Calculated properties

Ir₂PtNi (I-4m2, #119), using the Ir₂CoNi cell parameters by r²SCAN -> average DOS within approximately ±0.2 eV of the Fermi level 0.875 states/eV per atom, average Fermi velocity 4.223 10⁵ m/s, spin polarisation near the Fermi level 2.23 %, maximum local spin moment 0.316 μ_B